Computed values

r2SCAN run on Si: silicon with 1 H added and 2 Si removed, in charge state −1, structure 535d73 finished: energy from the start = -0.73 eV